| Compound | System | Functional | Remark | Film thickness from the topmost atom of the uncoated substrate to the topmost atom of the monolayer, ignoring hydrogen [Å] |
|---|---|---|---|---|
| uncoated hexagonal La2O3 (0001) | ordered monolayer of the amine C10H6F17N (R-NH2 → RNH2*, R = 1H,1H,2H,2H-perfluorodecyl), surface density 2.99 molecules per nm², 2 in each cell | rev-vdW-DF2 | this kind of calculation missed its lab check | 12.2 |
| bare tetragonal SrTiO3(001), SrO-ended | ordered monolayer of the thiol C12H26S (R-SH → RS* + H*, R = dodecyl, H* on a surface anion), surface density 4.95 molecules per nm², 3 in each cell | rev-vdW-DF2 | this kind of calculation missed its lab check; protons moved, so the layer isn't quite the equation's product | 15.8 |
| (110) face of bare tantalum | ordered monolayer of the phosphonic acid C6H7O3P (R-PO(OH)2 → RPO3H* + ½ H2, R = phenyl), surface density 4.35 molecules per nm², 2 in each cell | rev-vdW-DF2 | this kind of calculation missed its lab check; a ring has leant over, and binds through its carbons; a proton has passed between the heads, so the equation gives their average form | 5.3 |
| (111) face of bare rhodium | ordered monolayer of the carboxylic acid C7HF5O2 (R-COOH → RCOO* + ½ H2, R = pentafluorophenyl), surface density 4.02 molecules per nm², 2 in each cell | rev-vdW-DF2 | this kind of calculation missed its lab check | 8.3 |